Formula & Symmetry & Method & Field gradient Vzz (K) [×10²¹ V/m²] & Field gradient's asymmetry (K) & Quadrupole coupling size (K) [MHz] & Highest NQR line (K) [MHz] \\
\hline
KNdW2O8 & No. 12 & r²SCAN & -1.93 & 0.58 & 2.81 & 1.48 \\